Computed values

At the TASK on r2SCAN+rVV10 geometries level, P-doped 2H-MoSe₂ (P63/mmc) with 1.56% of Se sites substituted (5.0×10²⁰ cm⁻³) (bulk layered material, ordered neutral dopants, lattice constants fixed at pristine r2SCAN+rVV10 values, SOC neglected) (remark: not checked against measurements) shows a change on doping in the energy of the conduction valley at 0.25 of the way from K to H relative to the band edge of -0.013 eV.